Simulation summary

Calculations on HgZn2Sn in F-43m with r2SCAN yield a density of states N(E) averaged over approximately EF ± 0.2 eV of 0.362 states/eV per atom and an average Fermi velocity of 11.79 10⁵ m/s.